First-principles data

The nearest metal to an H on metal at interstitial H (charge -1) in amorphous InGaO_x (In/Ga = 1/2) was studied in r2SCAN ΔSCF (remark: not checked against measurements; a learned potential made the glass; some sites include a lasting rearrangement of the glass; most sites probably have a lower form), where its 1-sigma scatter of the Ga 2p core-electron binding energy shift (ΔCEBE) across 4 sites where the atom concerned is gallium equals 0.27 eV and its 1-sigma scatter of the In 3d core-electron binding energy shift (ΔCEBE) across 4 sites where the atom concerned is indium equals 0.43 eV.
The metal atom (of those within 4 Å) whose 1s level changes most at an O vacancy (charge +2) in a-InGaZnO4 was studied in LAK ΔSCF on r2SCAN geometries (remark: not checked against measurements; a learned potential made the glass; some sites include a lasting rearrangement of the glass), where its 1-sigma scatter of the Ga 2p core-electron binding energy shift (ΔCEBE) across 11 sites where the atom concerned is gallium equals 0.40 eV, its 1-sigma scatter of the In 3d core-electron binding energy shift (ΔCEBE) across 21 sites where the atom concerned is indium equals 0.25 eV and its 1-sigma scatter of the Zn 2p core-electron binding energy shift (ΔCEBE) across 32 sites where the atom concerned is zinc equals 0.47 eV.
Within HSE06 ΔSCF on r2SCAN geometries, the nearest metal to an H on metal at an O vacancy holding one H (charge -1; with two electrons trapped on metals) in amorphous multicomponent oxide with In, Ga and Zn cations in a mole ratio of 2:3:1 (remark: not checked against measurements; a learned potential made the glass; most sites may ionize in a larger cell; some sites include a lasting rearrangement of the glass; most sites are probably less stable than at charge +1) is found to have a 1-sigma scatter of the Ga 2p core-electron binding energy shift (ΔCEBE) across 6 sites where the atom concerned is gallium of 0.26 eV.
The nearest metal to an H on metal at an O vacancy holding one H (charge -1; with two electrons trapped on metals) in amorphous Ga-Zn oxide (Ga:Zn = 2:1) was studied in HSE06 ΔSCF on r2SCAN geometries (remark: not checked against measurements; a learned potential made the glass; most sites are probably less stable than at charge +1), where its 1-sigma scatter of the Ga 2p core-electron binding energy shift (ΔCEBE) across 4 sites where the atom concerned is gallium equals 0.43 eV.